Simulation summary

At the r²SCAN level, the (100) facet of SrCaGe (strontium calcium germanide) in P4/nmm (17.1 Å thick film) shows an ionization energy of 2.88 eV.
At the BLYP level, In-site Al in wurtzite InAs (25% Al doping) shows a calculated gap between filled and empty levels of 0.078 eV.
According to HSE03, the (110) surface of pyrite PdN2 in Pa-3 (5.1 Å film) has a calculated band gap of 0.00 eV.
At the AM05 level, Ag3AuAl4O8 (silver gold aluminum oxide) in Imm2 (remark: doubtful: it includes the strain energy of another functional's geometry) shows an energy of mixing from AgAlO2 and AuAlO2 in the P63/mmc structure of -6.245 meV/atom.
According to PBEsol, Ti-site Zr (site 1 of 2) in Ti2AlC (titanium aluminum carbide) in R3m (sublattice concentration 1/14) has a density of states within about 0.4 eV of the Fermi level of 0.450 states/eV per atom.
At the LDA level, the neutral W vacancy (site 3 of 3) in VW5N6 (vanadium tungsten nitride) in P-6m2 (48-site supercell, all Δμ = 0 relative to the elemental phases) (remark: doubtful: it includes the strain energy of another functional's geometry) shows a formation energy of 0.01 eV.
According to r²SCAN, BaMg2Sn2 intermetallic in P4/nmm has a volume of 29.4 Å³ per atom.
According to MACE-MPA-0 (machine-learned potential), Y5Bi4Sb (yttrium bismuth antimonide) in Immm has a volume of 31.6 Å³ per atom.